Cu (111), bare, reaction Ru(PhEt)(Et-chd) → Ru(Et-chd)* + PhEt* (Ru(PhEt)(Et-chd) = (1-ethyl-1,4-cyclohexadiene)(ethylbenzene)ruthenium) at a full inhibitor layer of acetylacetone (enol) (bound by Hacac → C5H7O2* + ½ H2; 2.7 per nm²), less one molecule per cell,, 1.48 nm² of surface per supercell | r2SCAN+rVV10 (remark: not checked against measurements; the inhibitors move aside, over an unknown barrier) | reaction energy before product desorption, relative to the separated reactants: -0.92 eV
OH-terminated amorphous SiO2 (4.1 OH nm⁻²), bis(ethylcyclopentadienyl)ruthenium adsorbed on a full inhibitor layer of (dimethylamino)dimethyl(3,3,3-trifluoropropyl)silane (bound by SiMe2(C2H4CF3)(NMe2) + H* → SiC5H10F3* + C2H7N; 2.1 per nm²), 1.45 nm² of surface per supercell | ωB97M-V//r2SCAN+rVV10 (remark: not checked against measurements; one patch of a glass that a learned potential made; the slab has a lower form) | molecular adsorption energy (negative if bound): -0.94 eV
Ru (10-10), bare, MoCl5 adsorbed on a full inhibitor layer of aniline (bound by aniline → C6H6N* + ½ H2; 3.3 per nm²), 0.92 nm² of surface per supercell | r2SCAN+rVV10 (remark: r2SCAN+rVV10's magnetism here may be an artefact; the adsorbed precursor is ionized, so this holds only at about one per cell) | nearest-neighbor distance from the molecule's Cl to inhibitor H: 2.59 Å | Δz of the precursor's Mo from the undisturbed layer's top heavy atom, positive above it: 0.7 Å | net charge of the adsorbed molecule by Bader charge analysis: -0.84 e
W (110), bare, reaction C9H13O3Si* + H2O → SiPh(OMe)3 + OH* at a full inhibitor layer of trimethoxy(phenyl)silane (bound by SiPh(OMe)3 → SiC9H13O3* + ½ H2; 1.3 per nm²), supercell area 1.48 nm², p_gas = 10 Pa | transition-state theory on rev-vdW-DF2//r2SCAN+rVV10 (remark: r2SCAN+rVV10 missed its lab check on layers' densities and losses; some of the layer's molecules broke further as it was packed) | k_B T² d ln k_des/dT for the gaseous product at 250 °C: 3.13 eV | log10 k in s⁻¹ for the product desorption step at 250 °C: -7.7
OH-terminated amorphous HfO2 (6.7 OH nm⁻²), reaction O-H* + HfCpCl3 → O-Hf(C5H5)Cl2* + HCl (HfCpCl3 = trichloro(cyclopentadienyl)hafnium) at a full inhibitor layer of butanethiol (bound by BuSH + OH* → C4H9S* + H2O; 3.3 per nm²), less one molecule per cell,, supercell area 1.19 nm², p_gas = 10 Pa | transition-state theory on optB88-vdW//r2SCAN+rVV10 (remark: not checked against measurements; one patch of a glass that a learned potential made; with estimated vibrations) | log10 of the net rate per site in s⁻¹ at 150 °C, for this reaction in the absence of competing ones: 3.5 | log10 of the net rate per site in s⁻¹ at 250 °C, for this reaction in the absence of competing ones: 4.1 | log10 of the net rate per site in s⁻¹ at 350 °C, for this reaction in the absence of competing ones: 4.0
bare TiN(100), reaction Ru(tmm)(CO)3 → Ru(tmm)(CO)2* + CO* (Ru(tmm)(CO)3 = tricarbonyl(trimethylenemethane)ruthenium) at a full inhibitor layer of 1,3-dimethylimidazol-2-ylidene (bound by IMe → C5H7N2* + ½ H2; 3.4 per nm²), 1.78 nm² cell | r2SCAN+rVV10 (remark: not checked against measurements; a product has no bond to the surface, and might desorb; its electronic state is in doubt) | reaction energy before product desorption, relative to the separated reactants: -0.17 eV